{"compound": "gas-phase reaction Mo(OEt)4 → Mo(OH)(OEt)3 + C2H4", "method": "ωB97M(2)//PBE0-D3(BJ)", "remark": "not checked against measurements; a ground state's spin is unsure", "enthalpy of reaction at 298 K [kJ mol⁻¹]": 66.8}
{"compound": "Si0.5Ge0.5(100)-(2×1) slab whose dimer atoms each carry one H", "system": "surface Si atom (bonded to Si and 2 Ge, and to Mo of the adsorbate; 0.1 Å below the adsorbate-free surface's top heavy atom) beside the adsorbed product of the step Si-H* + MoO2Cl2 → Si-MoO2Cl* + HCl, coverage 0.82 per nm²", "method": "HSE06 ΔSCF on r²SCAN+rVV10 geometries", "remark": "its lab check passed, but had no case like this; one random arrangement of the alloy; the product may have lower forms", "Si 2p3/2 BE (vs. E_vac of the adsorbate-free surface, one-point calibration to experiment) [eV]": 104.03, "Si 2p3/2 BE shift from the substrate signal [eV]": 0.03}
{"compound": "organosilicate glass (SiCOH) with CH3/Si = 2/3 (Si27C18O45H54 model)", "system": "reaction Si-O + CH3OH → Si-OCH3 + H-O of one molecule with one Si-O bond, at one 1.62 Å bond picked as typical, with the attacked Si bonded to 4 O, and the leaving O to 2 Si at an angle of 145° to the bond, at the transition state", "method": "r²SCAN+rVV10", "remark": "the glass is a bond-switching model", "wavenumber of the imaginary mode with the remaining glass immobilised [1/cm]": 280, "separation between the Si under attack and the departing O [Å]": 2.00, "Si(attacked)–O(molecule) distance [Å]": 1.80, "r(O_mol···H_transferred) [Å]": 1.36, "distance between the leaving O and the transferred H [Å]": 1.08}
{"compound": "non-crystalline InGaZnO4", "system": "In atom (bonded to 6 O; 3.80 Å from the defect) at an O vacancy holding two H (charge 0; as two H on metals; the missing O was bonded to 2 Ga and 1 Zn; nearest metals Ga at 1.7 Å, Ga at 1.9 Å, Zn at 2.0 Å, Zn at 3.8 Å and In at 3.9 Å)", "method": "DFT (r2SCAN)", "remark": "such values missed their lab check, which had only other elements; a learned potential made the glass; the sign means little, as η is near 1", "quadrupole coupling constant C_Q of ¹¹⁵In [MHz]": -243, "quadrupolar asymmetry parameter ηQ": 0.90}
{"compound": "aqueous cleavage of the Si-O bond of Si(CH3)3-OSiH3 (a cluster model of a low-k organosilicate) by water (helped by NH4⁺)", "system": "3 further explicit waters, etchant at 1 mol/L, direct path with no adduct", "method": "ωB97M-V/SMD//B3LYP-D4", "remark": "this method missed its lab check", "complexation free energy at 25 °C (reactant complex minus separated reactants) [kJ mol⁻¹]": 30.8, "Gibbs energy of the transition state relative to the separated reactants (Si-O forms, Si-O breaks and H transfer, 25 °C) [kJ/mol]": 120.0, "ΔG of the product complex vs. separated reactants (25 °C) [kJ mol⁻¹]": 40.5}
{"compound": "amorphous multicomponent oxide with In, Ga and Zn cations in a mole ratio of 2:1:1", "system": "In atom (bonded to 4 O; to 5 O without the defect; 2.79 Å from the defect) at an O vacancy (charge +2; the missing O was bonded to 3 In and 1 Zn; nearest metals Zn at 2.1 Å, In at 2.2 Å, In at 2.8 Å, In at 2.9 Å and Ga at 3.1 Å)", "method": "LAK on r²SCAN geometries", "remark": "such values missed their lab check, which had only other elements; a learned potential made the glass; includes a lasting rearrangement of the glass", "quadrupole coupling constant C_Q of ¹¹⁵In [MHz]": 195}
{"compound": "a-In-Ga-O (cation ratio In:Ga = 3:1)", "system": "In atom (with a share of the trapped electrons; neighbours O at 2.12, 2.12, 2.20 and 2.30 Å; nearest metal In at 2.84 Å; 4.92 Å from the defect) at interstitial H (charge -1; as a hydroxyl; nearest metals In at 2.6 Å, In at 2.7 Å, In at 2.8 Å, In at 2.9 Å and In at 3.1 Å)", "method": "LAK on r²SCAN geometries", "remark": "such values missed their lab check, which had only other elements; a learned potential made the glass; it may ionize in a larger cell; metals trap two of the electrons, and in HSE06 such forms are almost never as stable as charge +1", "quadrupole coupling constant C_Q of ¹¹⁵In [MHz]": -203, "quadrupolar asymmetry parameter ηQ": 0.15}
{"compound": "gas-phase reaction VH4 → VH3 + H", "method": "PBE0-D3(BJ)", "V-H bond length to the leaving ligand in the reactant [Å]": 1.635, "overall Wiberg-Mayer bond order between the leaving ligand and the rest of the complex": 0.91, "inverse compliance constant of the breaking bond [N/m]": 189, "Q_Bader(L), L = leaving ligand, reactant geometry [e]": -0.41, "vertical bond dissociation energy, electronic energy only [kJ mol⁻¹]": 182}
{"compound": "wurtzite polymorph of ZnO", "system": "(0001) film at +1% biaxial strain, single domain", "method": "DFT-LDA", "remark": "not checked against measurements", "piezoelectric modulus e33 [C/m²]": 1.44, "piezoelectric modulus e31 [C/m²]": -0.60, "piezoelectric modulus e15 [C/m²]": -0.50, "effective piezoelectric stress coefficient e31,f of a clamped film [C/m²]": -1.39}
{"compound": "monoclinic zirconia", "system": "zirconium–oxygen divacancy, charge -3, spin 1/2, on the O site with 3 Zr at a mean 2.09 Å, about C1 symmetry, nucleus: Zr with 6 O at 2.04 to 2.26 Å, with the most spin", "method": "hybrid DFT (HSE06)", "remark": "hardly checked against measurements for such a metal; the orbital term is left out, and may be large; the isotropic part lacks core polarization", "b(⁹¹Zr) (axial hf coupling, A∥ = a + 2b) [MHz]": -15.6}
{"compound": "a-In-Ga-O (cation ratio In:Ga = 1:5)", "system": "O atom (neighbours Ga at 1.89 Å (which has 4 O), Ga at 1.92 Å (4 O), In at 2.25 Å (5 O), In at 2.53 Å (5 O); 2.51 Å from the defect) at an O vacancy (charge +2; the missing O was bonded to 1 In and 3 Ga; nearest metals In at 2.0 Å, Ga at 2.2 Å, Ga at 2.4 Å, Ga at 2.8 Å and Ga at 3.3 Å)", "method": "DFT (r2SCAN)", "remark": "such values missed their lab check; a learned potential made the glass; includes a lasting rearrangement of the glass; the sign means little, as η is near 1", "¹⁷O NMR quadrupolar coupling parameter C_Q [MHz]": 2.97, "quadrupolar asymmetry parameter ηQ": 0.93}
{"compound": "3-atom Ti cluster on the bare TaC(100) surface", "system": "lowest form found, unreacted with the surface", "method": "r²SCAN+rVV10", "remark": "this method missed its lab check", "−E_form per atom of the adsorbed cluster, relative to isolated adatoms (positive = stable) [eV]": 0.60, "detachment energy of one atom to an isolated adatom [eV]": 0.92, "E_f/atom, referenced to the bulk metal [eV]": 0.71, "per-atom atomisation energy of the adsorbed cluster into gas-phase atoms, leaving the clean slab [eV]": 4.16}
{"compound": "orthorhombic MgNiGe", "space_group": "#62", "method": "r²SCAN + Boltzmann transport", "remark": "this method missed its lab check", "electron mean free path λ along a at 295 K, from the ρλ product and the phonon-limited resistivity [nm]": 6.87, "phonon-limited electron mean free path at 295 K along the b axis, calculated as ρλ divided by the phonon-limited resistivity [nm]": 7.84, "electron mean free path in the c direction at 295 K, as the ρλ product over the electron-phonon resistivity [nm]": 8.86, "current-weighted average electronic mean free path in the a direction at 295 K [nm]": 8.33, "b-axis electron mean free path at 295 K (current-weighted average) [nm]": 9.30, "electron mean free path along [001], weighted by contribution to the current, at 295 K [nm]": 11.0}
{"compound": "amorphous Ta2O5 with 4.7 OH per nm²", "system": "full inhibitor layer of 3-hexyne (bound by hexyne + H* → C6H11*), 1.27 nm² cell, 3.1 molecules per nm²", "method": "rev-vdW-DF2//r²SCAN+rVV10", "remark": "r2SCAN+rVV10 missed its lab check on layers' densities and losses; one patch of a glass that a learned potential made; the slab has a lower form; this layer may not form", "mean reaction energy per molecule [eV]": -1.78, "re-adsorption reaction energy of the least strongly bound molecule [eV]": -1.82}
{"compound": "trigonal Pd2In3", "space_group": "#164", "system": "r2SCAN structure", "method": "LAK", "average Fermi velocity [×10⁵ m/s]": 10.5}
{"compound": "acac(ads) + HCOOH(ads) → Hacac(ads) + HCOO(ads) on Ru(10-15)", "system": "Hacac: acetylacetone (enol), acac: acetylacetonate", "method": "harmonic transition-state theory on r²SCAN+rVV10//rev-vdW-DF2", "remark": "the same calculation in rev-vdW-DF2 missed its lab check on barriers; the barrier may be too low, as DFT didn't follow the whole path", "200 °C forward rate constant per site at unit coverages, log10(k/s⁻¹)": 9.2, "300 °C forward rate constant per site at unit coverages, log10(k/s⁻¹)": 9.8, "400 °C forward rate constant per site at unit coverages, log10(k/s⁻¹)": 10.1, "log10 of the reverse rate constant in s⁻¹ at 300 °C, per site at unit coverages": 4.2}
{"compound": "HF on an initially clean (100) surface of TiN", "system": "coverage 0.86 per nm², reacted: split into F (on Ti) and H (on Ti), 1 F-H bond opened", "method": "r²SCAN+rVV10", "net atomic (Bader) charge on the original adsorbate atoms [e]": -1.20, "change in work function on adsorption (ΔΦ) [eV]": 1.03}
{"compound": "amorphous In-Zn oxide (In:Zn = 1:3)", "system": "O atom (neighbours Zn at 2.04 Å (which has 4 O), Zn at 2.04 Å (5 O), In at 2.14 Å (6 O), In at 2.16 Å (6 O)), defect-free, quenched sample 3, 1 eV broadening, energy scale calibrated to ZnO's measured peak", "method": "r²SCAN with half a core hole", "remark": "not checked against measurements; a learned potential made the glass", "oxygen K-shell absorption cross-section σ at the spectrum's only peak [Mb]": 1.22}
{"compound": "Al", "space_group": "Fm-3m", "system": "free-standing 2.99 nm thick (100) film, 15 atomic layers", "method": "DFT (r2SCAN)", "N(EF) [states/(eV atom)]": 0.349}
{"compound": "Hf(OH) + O⁻ channel of DEA to gaseous HfO(OH)", "method": "CCSD(T)//ωB97X-D3(BJ)", "remark": "not checked against measurements", "reaction threshold energy from thermochemistry at 0 K [eV]": 5.90}
{"compound": "SiH4 on clean Cu(111)", "system": "coverage 1.14 per nm², intact", "method": "RPA@PBEsol//r²SCAN+rVV10", "remark": "not checked against measurements; the RPA's k-mesh may be too coarse", "adsorbate binding energy Eb (more negative = stronger binding) [eV]": 0.02}
{"compound": "CN* on CH-precovered Ir(111), 7.8 CH nm⁻²", "system": "1.03 nm² cell", "method": "rev-vdW-DF2", "sum of net atomic Bader charges over the adsorbate [e]": -0.50, "ΔΦ_ads [eV]": 0.97, "highest harmonic wavenumber of the adsorbate [1/cm]": 2094}
{"compound": "MoO2(CH3C(O)CC(CH3)O)(acac) adsorbed on Mo(110)", "system": "acac: acetylacetonate", "method": "r²SCAN+rVV10//rev-vdW-DF2", "remark": "the same calculation in rev-vdW-DF2 missed its lab check; close to its periodic image, so may depend on the cell's size", "formation energy relative to Mo(s), CH4(g), H2O(g) and H2(g) [eV]": 4.56}
{"compound": "an isolated pair of neutral B and Sb atoms", "system": "lowest electronic state found", "method": "scalar-relativistic r²SCAN", "highest occupied one-electron energy level at an internuclear separation of 0.4 Å [eV]": -6.68, "highest occupied one-electron energy level at an internuclear separation of 0.45 Å [eV]": -7.54, "highest occupied one-electron energy level at an internuclear separation of 0.5 Å [eV]": -7.31, "highest occupied one-electron energy level at an internuclear separation of 0.6 Å [eV]": -7.40, "highest occupied one-electron energy level at an internuclear separation of 0.7 Å [eV]": -7.64, "highest occupied one-electron energy level at an internuclear separation of 0.8 Å [eV]": -7.86}